DFT results

compound  symmetry  theory  result
RbGdMgSe3  Cmcm  r2SCAN+rVV10  band centre from the valence band top (filled shells, Se 4p) -1.47 eV
Cu5Au2Zn2  C2  DFT-r2SCAN  calculated band gap with spin-orbit coupling 0.00 eV
Y2Mg3Ag4  P-3m1  DFT-r2SCAN  reflectance (450 nm) 47 %; reflectance (550 nm) 55 %; reflectance (633 nm) 67 %; reflectance (650 nm) 67 %
Rb3P2Cl9  P-3m1  r2SCAN+rVV10  electron density of states mass 1.7 m_e; effective density of conduction states at 300 K 5.8e+19 per cm³; distance to the next conduction band 0.15 eV; hole mass 0.83 m_e; hole density of states mass 1.0 m_e; effective density of valence states at 300 K 2.5e+19 per cm³
Cs2PbF6  P-3m1  r2SCAN shifted to the HSE06 gap  refractive index at long wavelengths 1.55; electronic permittivity 2.41; refractive index at 589 nm 1.57; birefringence at long wavelengths 0.019; birefringence at 589 nm 0.019; Abbe number 53
Ti2Co2PdAl5  P4/mbm  DFT-r2SCAN  interband ε2 (0.5 eV) 49; interband ε2 (0.75 eV) 41; interband ε2 (1 eV) 48; interband ε2 (1.25 eV) 39; interband ε2 (1.5 eV) 33; interband ε2 (2 eV) 19
Sr2CuF8  C2/m  DFT-HSE06  sizes of the largest moments within atomic spheres (F) 0.48 μB; sizes of the largest moments within atomic spheres (Cu) 0.16 μB
CeMo2Si2C  P4/mmm  DFT-r2SCAN  electrons per atom (filled shells, Ce 5d) 2.2; band centre from the Fermi level (filled shells, Ce 5d) -3.30 eV; electrons per atom (filled shells, Ce 4f) 1.1; band centre from the Fermi level (filled shells, Ce 4f) -0.55 eV; electrons per atom (filled shells, Mo 4d) 5.2; band centre from the Fermi level (filled shells, Mo 4d) -3.05 eV
La3Co2Ga3  C2/m  DFT-r2SCAN  elastic constant (C11) 111 GPa; elastic constant (C12) 53.4 GPa; elastic constant (C13) 16.7 GPa; elastic constant (C22) 147 GPa; elastic constant (C23) 46.8 GPa; elastic constant (C33) 122 GPa
Bi3TcO7  P21  DFT-r2SCAN  states at the Fermi level 0.21 per eV per atom
Cu(NH3)2Br  C2/c  r2SCAN+rVV10  elastic constant (C44) 3.4 GPa; elastic constant (C55) 10.1 GPa; elastic constant (C66) 6.2 GPa; elastic constant (C15) -10.0 GPa; elastic constant (C25) -0.3 GPa; elastic constant (C35) -1.5 GPa
Sr2Pd2Si  C2/c  DFT-r2SCAN  field gradient Vzz (Sr) 7.69 ×10²¹ V/m²; field gradient's asymmetry (Sr) 0.89; quadrupole coupling size (Sr) 56.7 MHz; highest NQR line (Sr) 8.82 MHz; field gradient Vzz (Pd) 13.8 ×10²¹ V/m²; field gradient's asymmetry (Pd) 0.40